TbV2Fe10 (No. 71) | r2SCAN+DMFT at 600 K with a fixed double counting | sensitivity of the electrical resistivity to a factor-of-ten decrease in the assumed scattering rate 7 % | electronic contribution to the thermal conductivity of the paramagnetic phase at 600 K (DMFT) 15.0 W/mK
GaAlAsP (No. 160) | HSE06 | mean atomic volume 21.7 Å3/atom
Pt2Si (I4/mmm) | r²SCAN | ρ_calc 14.99 g/cm^3 | ΔE vs. competing phases -73 meV/atom | cohesive energy 6.11 eV per atom | DOS(EF) 0.23 per eV per atom; vs experiment: density 16.268 g/cm³ (X-ray)
Y2AgZn16 (No. 160) | r²SCAN | formation energy per atom -0.28 eV per atom
Ni5Si3 (No. 193) | r²SCAN | ρ_calc 7.05 g/cm^3 | ΔE vs. competing phases 38 meV/atom | cohesive energy 5.14 eV per atom | DOS(EF) 0.38 per eV per atom
Zr3BeO (Cmcm) | r²SCAN | magnetic moment per atom 0.00 μB/atom
LaPtAg (No. 63) | r²SCAN | mean atomic volume 23.4 Å3/atom
TlIn3Se4 (No. 97), (310) slab | r2SCAN+rVV10 | specific surface energy 0.37 J/m2
TbMgPd (P-62m) | r2SCAN, from the optical spectrum | free-carrier plasma frequency ωp 3.43 eV
CaPb3Te4 (R-3m) | r2SCAN+rVV10 | shear elastic modulus 26 GPa | modulus of elasticity in tension 65 GPa
VMo2O6 (No. 136) | r2SCAN+U+rVV10 | computed bandgap 0.00 eV
UHf4N6 (No. 63) | r²SCAN | second-largest principal plasma energy ħω_p as a fraction of the largest 0.57 | α_sol (flat surface) 57 % | T_vis (daylight, 10 nm thick film) 73 % | −ε1/ε2 at 633 nm 0.23 | 633 nm reflectivity 36 % | variation of reflectance R with polarisation at 633 nm 28 points
ordered Mg0.75Hg0.25Te (No. 121) | at 0 K, r2SCAN | max. clamped EO coefficient rij 7.23 pm/V | n³r^S in the optimum orientation 110.8 pm/V | highest ratio of constant-strain n³r to relative permittivity along the field 11.17 pm/V
Bi3FeMo2O12 (C2/c) | r2SCAN+U | magnetic moment per atom 0.00 μB/atom
ZnAlPS (No. 160), (11-23) slab | r²SCAN (remark: may be polar) | specific surface energy 1.04 J/m2
Ag2CrCl6 (No. 2) | r2SCAN+rVV10 | mean atomic volume 22.7 Å3/atom
Gd3CuO6 (No. 2) | r2SCAN, with a whole hole | full-core-hole (FCH) O 1s photoabsorption cross section at the lowest-energy peak 0.400 Mb | full-core-hole first-peak position in O 1s XAS 528.29 eV | energy of the first inflection in the oxygen K-edge XANES in the full core-hole (FCH) approximation 527.9 eV | position of the oxygen K-edge absorption maximum in the full core-hole (FCH) approximation 536.8 eV
AgVOF4 (P21/c) | HSE06+D3 | computed lowest direct bandgap 3.65 eV | ρ_calc 4.45 g/cm^3 | ΔE vs. competing phases -47 meV/atom
LaCuTeS (No. 14) | Boltzmann equation in r2SCAN+rVV10 | fraction of the phonon thermal conductivity carried by interband tunneling at room temperature (r2SCAN BTE) 6.78 % | lattice thermal conductivity anisotropy ratio κ_max/κ_min at room temperature (BTE, r2SCAN) 1.59 | κ_lat along the lowest-conductivity axis (T = 300 K, BTE, r²SCAN) 1.63 W/mK | mean ratio of phonon line width to phonon frequency at room temperature (DFT-BTE, r2SCAN) 2.03 % | Tr(κL)/3 at room temperature from DFT (r2SCAN) and the Boltzmann transport equation 2.04 W/mK
Cu2BeGeS4 (No. 121), (112) slab | r²SCAN (remark: may be polar) | specific surface energy 0.55 J/m2
Bi2Se2S (No. 62) | AMSET without the carriers' screening of phonons (r2SCAN's bands fitted to HSE06's, with spin-orbit coupling) | μn at 600 K from AMSET 14 cm²/(V s) | (S²σ)_max (n-type, T = 600 K, AMSET) 4.8 μW/(cm K²) | AMSET thermopower at n = 10¹⁹ cm⁻³ and T = 600 K -343 μV K⁻¹ | ZT at optimal n-type doping (T = 600 K, assumed κL) 0.26 | AMSET-calculated n-type mobility at 600 K along the axis with the second-highest mobility 12 cm²/(V s) | intrinsic electron–polar-phonon scattering rate at 600 K 210.5 per ps
chalcopyrite LiInTe2 (No. 122) | phonons at Γ and the response to a field (r2SCAN) | ε_static as supplied to AMSET 9.1 | effective energy of the polar optical phonons 22 meV
kesterite-type Ag2ZnGeS4 | first-order quasi-harmonic phonons in HSE06 (with r2SCAN's k-mesh correction) | HSE06 volume at room temperature including vibrational effects 22.01 Å3/atom | fraction of the positive contribution to thermal expansion canceled by modes with negative Grüneisen parameters at room temperature (HSE06) 11 %
LiSr2Ge3 (Fmmm), start: PBEsol | G0W0@PBEsol | Z(EF) from PBEsol-based G0W0 0.682 | reduction in band dispersion at EF by G₀W₀ corrections to PBEsol -13 % | G0W0 occupied bandwidth (PBEsol starting point) 4.21 eV